Computed values

MnFe5Al6 [P4/mmm], +3.38% shear strain between [110] and [001]
functional: PBEsol+DMFT
calculated energy gap: 0.00 eV

Mg4SeTe4Zn [No. 8], (001) in-plane biaxial strain of +0.75%
functional: PBEsol+D4
calculated energy gap: 1.86 eV

9R-SZn
functional: DSH
calculated energy gap: 3.94 eV
lab value: SZn (phase not stated): band gap 3.68 eV (300 K)

AuSn4 [No. 88]
functional: LDA
calculated energy gap: 0.00 eV